DFT results

crystal; space group; system; method; γ_surf [J m⁻²]
tetragonal intermetallic ZrPd2Cu; I4/mmm, tetragonal; (100) surface plane, slab thickness = 3.9 Å; r²SCAN+rVV10; 2.27
rhombohedral In5 N4 P1; R3m, rhombohedral; (11-20) surface plane, slab thickness = 3.6 Å; r2SCAN; 0.87